Task: estimate the optB88-vdW//rev-vdW-DF2 result for H<sub>2</sub>* on Mo(110) (remark: the same calculation in rev-vdW-DF2 missed its lab check on binding energies).
Answer: harmonic free energy of adsorption at 10 Pa (200 °C) 0.59 eV, harmonic free energy of adsorption at 10 Pa (300 °C) 0.78 eV and harmonic free energy of adsorption at 10 Pa (400 °C) 0.97 eV

Task: estimate the rev-vdW-DF2 result for BH2OC(CF3)(CHC(CF3)(O)) adsorbed on Ru(0001) (remark: this method missed its lab check on binding energies).
Answer: harmonic free energy of adsorption at 10 Pa (200 °C) -1.81 eV, harmonic free energy of adsorption at 10 Pa (300 °C) -1.49 eV and harmonic free energy of adsorption at 10 Pa (400 °C) -1.18 eV

Q: What does RPBE//rev-vdW-DF2 give for O<sub>3</sub>* on Rh(211) (remark: the same calculation in rev-vdW-DF2 missed its lab check on binding energies; some starts fell apart, so it may be short-lived)?
A: The harmonic free energy of adsorption at 10 Pa (200 °C) is -1.23 eV, the harmonic free energy of adsorption at 10 Pa (300 °C) is -1.00 eV and the harmonic free energy of adsorption at 10 Pa (400 °C) is -0.77 eV.

Q: What does rev-vdW-DF2 give for Si(CH3)3(OC(CH3)(CHC(CH3)(O))) adsorbed on Ir(111) (remark: this method missed its lab check on binding energies)?
A: The harmonic free energy of adsorption at 10 Pa (200 °C) is -0.55 eV, the harmonic free energy of adsorption at 10 Pa (300 °C) is -0.20 eV and the harmonic free energy of adsorption at 10 Pa (400 °C) is 0.14 eV.

Q: What does rev-vdW-DF2 give for MoI<sub>4</sub> adsorbed on Si-terminated t-MoSi<sub>2</sub>(112) (remark: this method missed its lab check on binding energies; some starts fell apart, so it may be short-lived)?
A: The harmonic free energy of adsorption at 10 Pa (200 °C) is -1.97 eV, the harmonic free energy of adsorption at 10 Pa (300 °C) is -1.68 eV and the harmonic free energy of adsorption at 10 Pa (400 °C) is -1.39 eV.

Task: estimate the rev-vdW-DF2 result for SiCl<sub>3</sub>CH<sub>2</sub>CHCH<sub>2</sub> adsorbate on PtSi(011) with Si termination, indexed with axes b < a < c (remark: this method missed its lab check on binding energies).
Answer: harmonic free energy of adsorption at 10 Pa (200 °C) -0.26 eV, harmonic free energy of adsorption at 10 Pa (300 °C) 0.05 eV and harmonic free energy of adsorption at 10 Pa (400 °C) 0.36 eV